formula  space group  system  functional  ΔE_sub [eV]
W2MoReS8  #44  substitutional Ta on the W site (Ta_W), 1/4 substitution  rVV10  -1.14
luzonite Cu3AsS4  -  substitutional Mn on the As site (Mn_As), 1/5 substitution  r2SCAN+rVV10  -1.70